Formula; Symmetry; Case; Functional; Remark; Vacuum work function [eV]
(010) Hf2Nb2CN2 surface; #44; 11.1 Å thin film; vdW-DF3-opt1; -; 3.5
(010) Pd3Ag2Sn surface; #65; 6.1 Å thin film; PBEsol; -; 4.6
(100) CoNiInSb surface; #4; 9.7 Å thin film; HSE12s; -; 4.4
(10-10) MgYSc2Zn4 surface; #166; 6.8 Å thin film; HSE06; -; 3.4
HfZrSbAs; P-3m1; (11-20) surface, 5.8 Å film; HSE06; -; 4.1
(110) MgScAu2 surface; #225; 14.0 Å thin film; r2SCAN+SOC; -; 3.8
(101) Sc3Ir2Zn surface; #123; 12.1 Å thin film; HSE06; -; 3.8
(001) Ti3MoRh surface; #63; 8.8 Å thin film; vdW-DF-C09; -; 4.1
(100) Pd5Te surface; #65; 8.1 Å thin film; r²SCAN; -; 4.8
Pd2InAl; -; (110) film, about 9 Å thick, with Hf for the outermost Al; WC; -; 4.2
(110) FePt4Pd4 surface; #139; 17.4 Å thin film; r²SCAN; -; 5.1
RhCu; I41/amd; (110) surface, 11.7 Å film; LDA; -; 4.8
HfZrVS6; -; 2D sheet; PBEsol; -; 5.9
(100) Ag3Cu surface; #129; 4.3 Å thin film; PBEsol; doubtful; 4.4
ordered CaSnAs0.5P0.5; -; (110)-oriented film, thickness: approx. 12 Å; BEEF-vdW; -; 4.1
(110) ordered TiGe0.5Si1.5 surface; #25; 9.0 Å thin film; optPBE-vdW; -; 4.1